rhombohedral antimony selenide
functional: PBE+D3(BJ)
heat of formation: -0.27 eV/atom
measured: Sb2Se3 (phase not stated): formation enthalpy -133 kJ/mol (298.15 K, derived from enthalpy of mixing at 935 K, liquid mixing calorimetry)

GaAl (Cmmm)
functional: LDA
calculated E_g: 0.00 eV

Hg2AsBr (No. 156)
functional: PBE
heat of formation: -0.16 eV/atom

Al2B2N3P (Cm)
functional: HSE06@PBE
calculated E_g: 2.63 eV